Computed values

When GaMgF6 [Fm-3m, no. 225] is calculated with DFT (r2SCAN), the permittivity at 633 nm (ε1) is 0.71 and the permittivity at 633 nm (ε2) is 0.09.

When CuPt2Rh2 [C2/m, no. 12] is calculated with DFT (r2SCAN), the permittivity at 633 nm (ε1) is -28 and the permittivity at 633 nm (ε2) is 30.

We ran DFT (r2SCAN) on Ni4LuB [P6/mmm, no. 191] and found that its permittivity at 633 nm (ε1) is -5.7 and its permittivity at 633 nm (ε2) is 26.

When Sn3Se2S [P-3m1, no. 164] is calculated with r2SCAN+rVV10, the permittivity at 633 nm (ε1) is 18 and the permittivity at 633 nm (ε2) is 37.

We ran DFT (r2SCAN) on CrV6Ge [Amm2, no. 38] and found that its permittivity at 633 nm (ε1) is 0.06 and its permittivity at 633 nm (ε2) is 27.

We ran DFT (r2SCAN) on Ga2CoV [P4/mmm, no. 123] and found that its permittivity at 633 nm (ε1) is -0.36 and its permittivity at 633 nm (ε2) is 19.

When ZrY3O [Pm-3m, no. 221] is calculated with DFT (r2SCAN), the permittivity at 633 nm (ε1) is -2.5 and the permittivity at 633 nm (ε2) is 16.

We ran DFT (r2SCAN) on Ti2Hf3Ge3 [P6_3/mcm, no. 193] and found that its permittivity at 633 nm (ε1) is 12 and its permittivity at 633 nm (ε2) is 22.

When Sc4PTe2S [P2/m, no. 10] is calculated with DFT (r2SCAN), the permittivity at 633 nm (ε1) is 2.5 and the permittivity at 633 nm (ε2) is 12.

When ThGeN [P2_1/m, no. 11] is calculated with DFT (r2SCAN), the permittivity at 633 nm (ε1) is 12 and the permittivity at 633 nm (ε2) is 4.1.

When Pd4LaB [P6/mmm, no. 191] is calculated with DFT (r2SCAN), the permittivity at 633 nm (ε1) is 1.1 and the permittivity at 633 nm (ε2) is 23.

We ran DFT (r2SCAN) on Al4AuCuSr2 [Amm2, no. 38] and found that its permittivity at 633 nm (ε1) is 0.72 and its permittivity at 633 nm (ε2) is 15.

We ran DFT (r2SCAN) on Ag2MgY3 [P4/mmm, no. 123] and found that its permittivity at 633 nm (ε1) is -3.4 and its permittivity at 633 nm (ε2) is 12.

When PdMo2Ti3 [P4/mmm, no. 123] is calculated with DFT (r2SCAN), the permittivity at 633 nm (ε1) is -4.7 and the permittivity at 633 nm (ε2) is 23.

We ran DFT (r2SCAN) on In5Ca [Immm, no. 71] and found that its permittivity at 633 nm (ε1) is -31 and its permittivity at 633 nm (ε2) is 18.

We ran DFT (r2SCAN) on AlNiFeHf [F-43m, no. 216] and found that its permittivity at 633 nm (ε1) is 2.6 and its permittivity at 633 nm (ε2) is 18.